Computed values

N_O in amorphous In-Ga oxide (In:Ga = 1:2), average of 4 substituted O sites with 2 In and 1 Ga neighbors by HSE06 (remark: a learned potential made the glass; not checked against measurements, and a related check on crystals missed) => energy of the oxygen vacancy filling reaction with half a molecule of N2 (defect charge 0 unfilled and -1 filled, Fermi level at the conduction band minimum, negative if favoured) 0.25 eV, energy of the oxygen vacancy filling reaction with half a molecule of N2 (defect charge +2 unfilled and -1 filled, Fermi level at the conduction band minimum, negative if favoured) -0.76 eV
amorphous In-Ga-Zn oxide (In:Ga:Zn = 1:1:4), O atom (bonded to 1 In, 1 Ga and 2 Zn; 2.67 Å from the defect) at interstitial H (charge +1; as a hydroxyl; nearest metals Zn at 2.4 Å, Ga at 2.5 Å, Zn at 2.7 Å, Zn at 2.7 Å and Zn at 2.7 Å) by r2SCAN (remark: not checked against measurements; a learned potential made the glass; includes a lasting rearrangement of the glass; without the cell's charged background, about 0.2 eV higher per unit of positive charge; with the core hole its sign may differ) => initial-state chemical shift of the O 1s binding energy from its mean in the defect-free film 0.00 eV, defect-induced initial-state shift in the O 1s binding energy of the same atom 0.03 eV
beta-gallium oxide, Bi atom occupying a Ga lattice site (Bi_Ga), 4i Wyckoff site, 6 O neighbours, mean distance 2.00 Å by HSE06 => r_min(Bi–O), charge state q = +2 2.05 angstrom, distance of the Bi atom from the lattice site, charge +2 0.01 angstrom, r_min(Bi–O), charge state q = +1 2.14 angstrom, distance of the Bi atom from the lattice site, charge +1 0.10 angstrom, r_min(Bi–O), charge state q = 0 2.22 angstrom, distance of the Bi atom from the lattice site, charge 0 0.17 angstrom
an extra Co atom in fluorosilicate glass (SiOF) with 7% F, charge +2, Fermi level at mid-gap, mean over cells' lowest sites by HSE06 on r²SCAN geometries (remark: not checked against measurements; the glass is a bond-switching model) => insertion energy relative to an isolated Co atom -0.76 eV
4H-silicon carbide (space group P63mc), Ta at an interstitial site (Ta_i), total magnetic moment 0 μB for q = +3 and 1 μB for q = +2 by HSE06 + one-dimensional multiphonon theory (remark: the repulsion is overstated; such values missed their lab check badly, and real capture can be far faster) => hole-capture cross section of the +2 charge state at room temperature, direct multiphonon process 5.5e-23 cm², hole-capture cross section of the +2 charge state at 450 K, direct multiphonon process 5.5e-22 cm², nonradiative hole capture coefficient at room temperature, direct multiphonon emission, for a centre initially in charge state +2 5e-16 cm³/s, apparent activation energy Eσ for hole capture at charge +2, from the cross-section near 300 K 0.15 eV
NiAs-type AuSn, monocrystalline with (10-10) top facet, current flow along [-12-10], zero surface specularity by r²SCAN + a Boltzmann size-effect model (remark: not checked against measurements; its bulk resistivity comes from a calculation that missed its lab check) => ρ_film (5 nm, 295 K) 19.8 μΩ·cm, ρ_film (10 nm, 295 K) 15.6 μΩ·cm, ρ_film (20 nm, 295 K) 13.3 μΩ·cm
ZB GaN containing 25% magnesium and 25% hafnium (cation basis), fully relaxed, single Ga24Mg12Hf12N48 SQS by r²SCAN+rVV10 => average volume per cation 25.18 Å³
V_O defect in the interface region of Al2O3 on Si(001), amorphous Al2O3 side, 5.4 Å from Si/Al2O3 interface 1 at the upper Si(001) face, site coordinated to 4 Al by HSE06 (remark: one site in one model; a metastable level; this method missed its lab check) => E(+1/0) − EV, with EV of Si 1.06 eV, EC − Et (+1/0, Si) 0.07 eV, (+1/0) charge transition level above the VBM of amorphous Al2O3 3.68 eV, energy from the +1/0 transition level up to the amorphous Al2O3 CBM 1.76 eV
low-density a-InGaZnO4 model with ρ = 5.24 g·cm⁻³, Zn atom (neighbours O at 1.89, 1.95, 1.95 and 2.27 Å; nearest metal Ga at 2.85 Å), undefected host, quenched structure no. 7 by LAK ΔSCF on r²SCAN geometries (remark: not checked against measurements; a learned potential made the glass) => ΔBE(Zn 2p) relative to the Zn mean in the defect-free film 0.66 eV
reaction Hf(CH3O)4(g) + Si2H6(g) → Hf(CH3O)3(SiH3)(g) + SiH3OCH3(g) by ωB97M-V//ωB97X-D3(BJ) => Eckart tunneling coefficient of the highest-lying transition state at 100 °C 1, Eckart tunneling coefficient of the highest-lying transition state at 200 °C 1, Eckart tunneling coefficient of the highest-lying transition state at 300 °C 1, Eckart tunneling coefficient of the highest-lying transition state at 400 °C 1
methylated amorphous SiO2 with 2.8 Si-CH3/nm² and 1.4 OH/nm² (model of SiOCH), reaction [CHO2]* + Ru(EtCp)2 → EtCp* + [CHO2]Ru(EtCp) (Ru(EtCp)2 = bis(ethylcyclopentadienyl)ruthenium) at a full inhibitor layer of HCOOH (bound by HCOOH + OH* → CHO2* + H2O; 1.4 per nm²), 1.45 nm² supercell, gas pressure 10 Pa by transition-state theory on r²SCAN+rVV10 (remark: not checked against measurements; from a constrained structure, not a true saddle; one patch of a glass that a learned potential made; the slab may have a lower form; with estimated vibrations) => Arrhenius activation energy for reaction from the adsorbed state (250 °C) 3.35 eV, log10(ν / s⁻¹) of the reaction out of the adsorbed state at 250 °C 13.2, lg(k/s⁻¹) for the reaction starting from the adsorbed state, 250 °C -19.0, log10 of the back-reaction rate constant in s⁻¹ at 250 °C 2.4, base-10 logarithm of the reactive sticking coefficient, 250 °C -31.8
monoclinic hafnium oxide (space group P21/c), Se atom occupying an O lattice site (Se_O), on O bonded to 3 Hf at 2.08 Å on average, magnetization 0 μB per cell at charge +4 and 1 μB per cell at charge +3, not the lowest-energy form at charge +4 by HSE06 (remark: it has rearranged away from the named sites; one charge is never the lowest (negative U); such energies were too low in their lab check) => Eem for electron capture at q = +4 (vertical, if radiative) 2.05 eV
5-layer stack of BN in Ab Bc Ab Bc Ab stacking, stacking listed bottom to top, anions in uppercase by r²SCAN+rVV10 (remark: not checked against measurements) => mean electrostatic potential at the atomic positions in layer 5 referenced to that in layer 4 (bottom layer counted first) -139.1 mV, Δne transferred upwards from layer 4 to layer 5 3.29 ×10¹² cm⁻²
rearranged form of bare β-Si3N4(0001), after replacing 2 N by 3 O at 0.7 places per nm², reaction 2 N(surface) + 3 H2O(g) → 3 O(surface) + 2 NH3(g), cell area 1.50 nm² by r²SCAN+rVV10 (remark: not checked against measurements; its edge-sharing tetrahedra may be unusually reactive) => average ΔE of reaction over the coverage range from zero to the present coverage -4.78 eV
MnP-type nickel monosilicide, Si-site vacancy neighboring an As atom occupying a Si lattice site (V_Si–As_Si), in the most stable geometry along its diffusion pathway by r2SCAN (remark: not checked against measurements) => relaxation volume -0.9 Å³
SiH2F2(a) → SiHF2(a) + H(a) on the (110) face of CsCl-prototype RuSi terminated by both Ru and Si by harmonic transition-state theory on RPBE//rev-vdW-DF2 (remark: it probably has a faster way to split) => log10 of the forward rate constant in s⁻¹ at 200 °C 9.7, log10 of the forward rate constant in s⁻¹ at 300 °C 10.4, log10 of the forward rate constant in s⁻¹ at 400 °C 10.9, log10 of the reverse rate constant in s⁻¹ at 300 °C, per site at unit coverages 10.1, log10 of the reactive sticking coefficient at 300 °C 0.0
amorphous Si40O70 (SiOₓ, x = 1.75), reaction Si-O + HF → Si-F + H-O of one molecule with one Si-O bond, attack at the Si of one SiO4 unit, 1.62 Å bond taken as typical, leaving O shared by 2 Si with a bridging angle of 125° by r²SCAN on r²SCAN+rVV10 geometries (remark: not checked against measurements; the glass is a bond-switching model) => energy of the unreacted molecule adjacent to the bond vs. the isolated molecule and guest-free glass -0.34 eV
F in place of one Si atom in the top plane of the Co/Si-terminated CoSi(100) surface, F relaxes off the site by rev-vdW-DF2 (remark: this method missed its lab check on pure metals; the clean slab may be magnetic) => F_Si defect formation energy with chemical potentials fixed by gas-phase HF minus ½ H2 for F and the elemental solid for Si 1.53 eV
the gas-phase reaction Ir(MeCp)(C4H6) → Ir(C4H6) + MeCp, C4H6: butadiene by CCSD(T)//PBE0-D3(BJ) (remark: not checked against measurements) => BDE at 298 K 528.8 kJ/mol
V_O defect in amorphous In-Ga-Zn oxide, In/Ga/Zn = 3/1/1, averaged over 3 sites whose O site has 2 In and 1 Ga neighbours by HSE06 (remark: a learned potential made the glass; probably too shallow; leaves out levels buried in the valence band; some of its traps are shallow in r2SCAN, and may ionise in a larger cell) => occupied Kohn-Sham defect level with respect to the conduction band edge, charge 0 -1.27 eV
zinc oxide (ZnO), Bi atom occupying a Zn lattice site (Bi_Zn), defect charge +1, conc. 1E20 cm-3, w/o free-carrier scattering, directional avg. by r²SCAN + T-matrix and Boltzmann transport (remark: this method missed its lab check on dopants that give free carriers) => κL (300 K, defect mass perturbation only) 29.7 W/mK
bixbyite In2O3 (space group Ia-3), Mg on In's site next to a vacancy of O, charge +2, spin 1/2, on the In site with 6 O at a mean 2.19 Å, about C1 symmetry, nucleus: In with 5 O at 2.10 to 2.21 Å, 2.61 Å from the atom with the most spin by r²SCAN on HSE06 geometries (remark: the isotropic part lacks core polarization) => ¹¹⁵In isotropic hyperfine constant -146 MHz, b(¹¹⁵In) (A∥ = a + 2b) 0.95 MHz
transition state for gas-phase ligand exchange between CuCl and SiH2Cl2 to give CuH and SiHCl3, on the singlet potential energy surface by ωB97X-D3(BJ) => Si···Cl separation in the nascent bond 2.58 angstrom, BO_Mayer(Si–Cl) of the forming bond 0.42
an extra Ge atom in amorphous Al2O3, charge 0, mean over cells' lowest sites by HSE06 on r²SCAN geometries (remark: not checked against measurements; a learned potential made the glass) => insertion energy relative to an isolated Ge atom -0.73 eV